First-principles data

Crystal	System	Functional	Remark	Reaction enthalpy at 298 K [kJ/mol]
the gas-phase reaction Zr(N(CH3)2)4 + Si(OH)(NH2)3 → Zr(OSi(NH2)3)(N(CH3)2)3 + HN(CH3)2	second reactant: a molecular model of a silanol on nitride; surface modeled: silicon nitride	PW6B95-D3(BJ)//ωB97X-D3(BJ)	not checked against measurements; the new group bends back onto the metal, which a surface may not allow	-91.6